MACE-MPA-0 (machine-learned potential) gives neutral V_S (site 3 of 4) in Cd₃HgS₄ (P3m1) (32 atoms per supercell, pure elements as reference) a ΔEf of 2.9 eV.
rev-vdW-DF2 gives a neutral S vacancy (next to 1 Cd and 3 Hg) in CdHgS2 (Cm) (under -2.4% of biaxial strain in the (10-10) plane, 32-atom cell, from the pure elements) (remark: doubtful: it includes the strain energy of another functional's geometry) a ΔEf of 0.8 eV.
PBE+D3(BJ) predicts that neutral In_Ga in In₃GaTe₂Se₂ (P3m1) (32 atoms per supercell, pure elements as reference) has a ΔEf of 0.1 eV.
PBEsol predicts that neutral Hᵢ in NiP₂O₆ (nickel metaphosphate) (P3̄1m) (27 atoms per supercell, pure elements as reference) (remark: not the ground state) has a ΔEf of 0.7 eV.
MS2 predicts that neutral V_C (next to 1 Si and 3 W) in WSiC₂ (P3m1) (36 atoms per supercell, pure elements as reference) (remark: doubtful: it includes the strain energy of another functional's geometry) has a ΔEf of -0.1 eV.
PBE gives a neutral Cu vacancy in RuCuAl4 (R-3m) (24-atom cell, from the pure elements) a ΔEf of 1.1 eV.
PBE gives neutral V_Co in RhCoAl₂ (P4/mmm) (32 atoms per supercell, pure elements as reference) a ΔEf of 1.1 eV.
PBEsol gives neutral Al_Sb (next to 1 Al and 3 Ga) in Ga₅AlSb₆ (P2) (24 atoms per supercell, pure elements as reference) a ΔEf of 1.6 eV.
MACE-MPA-0 (machine-learned potential) predicts that neutral Siᵢ in CoNi₃Si₈ (Cmmm) (24 atoms per supercell, pure elements as reference) has a ΔEf of 4.1 eV.
GFN1-xTB (tight binding) gives neutral Pdᵢ in face-centered cubic palladium (27 atoms per supercell, pure elements as reference) a ΔEf of 3.6 eV.
PBEsol gives neutral V_N (site 2 of 2) in Ti₅CN₄ (R3̄m) (40 atoms per supercell, pure elements as reference) a ΔEf of 2.8 eV.
PBEsol predicts that neutral V_Mo (site 4 of 5) in TaWMo₅P₇ (P3m1) (42 atoms per supercell, pure elements as reference) (remark: doubtful: it includes the strain energy of another functional's geometry) has a ΔEf of 2.7 eV.
r2SCAN gives neutral V_Ti in Mg₂TiSiO₆ (R3) (40 atoms per supercell, pure elements as reference) a ΔEf of 15.0 eV.
PBEsol gives neutral V_Al (next to 7 Al, 3 Mo and 2 Ta) in TaMo₂CuAl₇ (Cm) (33 atoms per supercell, pure elements as reference) a ΔEf of 2.2 eV.
r2SCAN+D4 predicts that neutral V_O (site 3 of 3) in MgZn₂O₃ (Cmc2₁) (24 atoms per supercell, pure elements as reference) (remark: doubtful: it includes the strain energy of another functional's geometry) has a ΔEf of 5.5 eV.
LDA gives neutral V_Mg (next to 8 Mg and 4 Sn) in Mg₂Sn (magnesium stannide) (P6̄2m) (supercell of 36 atoms, under tin-rich conditions) a ΔEf of 0.3 eV.
SevenNet-0 (machine-learned potential) predicts that neutral V_Li in ferroelectric lithium tantalate (R3c) (40 atoms per supercell, pure elements as reference) has a ΔEf of 4.3 eV.
PBEsol gives a neutral vanadium-on-iridium antisite (site 1 of 2) in VIr₃ (I4/mmm) (supercell of 32 atoms, under iridium-rich conditions) a ΔEf of 1.4 eV.
r2SCAN+D3(BJ) gives a neutral Ga vacancy (site 2 of 3) in InGa3Te2S2 (P3m1) (32-atom cell, from the pure elements) a ΔEf of 2.4 eV.
PBE predicts that neutral Hᵢ in L12 Cu₃Au (Pm3̄m) (supercell of 32 atoms, under copper-rich conditions) has a ΔEf of 0.4 eV.
PBEsol gives neutral Al_Ga (site 2 of 2) in In₃Ga₂Al₃N₈ (P3m1) (48 atoms per supercell, pure elements as reference) a ΔEf of -1.7 eV.
r2SCAN+D3(BJ) predicts that a neutral Mg vacancy in Mg (Fm-3m) (27-atom cell, from the pure elements) (remark: doubtful: it includes the strain energy of another functional's geometry) has a ΔEf of 1.2 eV. When Mg (P63/mmc) is measured, the vacancy formation energy is 85.8 kJ/mol.
RPBE predicts that neutral V_Hf in HfZrO₄ (HZO) (Cmmm) (24 atoms per supercell, pure elements as reference) (remark: doubtful: it includes the strain energy of another functional's geometry) has a ΔEf of 16.4 eV.
SevenNet-l3i5 (machine-learned potential) predicts that neutral V_O (site 1 of 3) in Ru₄Pb₄O₁₃ (I4̄m2) (42 atoms per supercell, pure elements as reference) has a ΔEf of 3.0 eV.
PBEsol gives neutral P_Ga (site 3 of 6) in Ga₃PAs₂ (P3m1) (36 atoms per supercell, pure elements as reference) a ΔEf of 2.5 eV.
r2SCAN gives neutral V_C (next to 3 Si and 1 Sn) in GeSi₂C₂Sn (Cm) (36 atoms per supercell, pure elements as reference) a ΔEf of 1.7 eV.
rSCAN predicts that neutral V_C (next to 6 Zr) in Zr₃TiC₄ (Pm3̄m) (32 atoms per supercell, pure elements as reference) (remark: doubtful: it includes the strain energy of another functional's geometry) has a ΔEf of 1.5 eV.
r2SCAN+D3(BJ) gives a neutral B vacancy in wurtzite BAs (P63mc) (36-atom cell, B-rich) (remark: doubtful: it includes the strain energy of another functional's geometry) a ΔEf of 2.6 eV.
r2SCAN gives neutral V_Se (next to 1 Ge and 2 Sn) in Sn₂GeSe₆ (C2/m) (27 atoms per supercell, pure elements as reference) (remark: doubtful: it includes the strain energy of another functional's geometry) a ΔEf of 1.1 eV.
PBEsol predicts that neutral V_Cd (site 4 of 6) in Cd₆SSe₅ (Cm) (24 atoms per supercell, pure elements as reference) (remark: doubtful: it relaxed to a cell whose proportions differ from the given one's by over 8%) has a ΔEf of 3.4 eV.
r2SCAN predicts that neutral Nb_Ta (site 1 of 2) in VTa₂NbO₈ (Cmm2) (24 atoms per supercell, pure elements as reference) (remark: doubtful: it includes the strain energy of another functional's geometry) has a ΔEf of 0.6 eV.
MACE-MPA-0 (machine-learned potential) gives neutral V_O in Ba₂ZrNbO₆ (Fm3̄m) (30 atoms per supercell, pure elements as reference) a ΔEf of 6.2 eV.